{"formula": "clean Si(001)-(2×1) surface", "case": "band of the scissor of AsH2 bonded to Si (one mode per cell) at the reacting site after the step AsH3(g) → AsH2* + H* (at neighbouring atoms of two dimers in one row (bare Si and bare Ge)), supercell cross-section 2.4 nm²", "xc": "PBEsol", "remark": "not checked against measurements; the product may have lower forms", "infrared band strength per cell for out-of-plane polarisation [km/mol]": 0.2}
{"formula": "gaseous SO(OH)", "case": "name: hydroxooxosulfur", "xc": "binary-encounter-Bethe (BEB) theory on Hartree-Fock orbitals with an ωB97M-V threshold", "remark": "this method missed its lab check", "peak total electron-impact ionisation cross-section [Å²]": 5.79}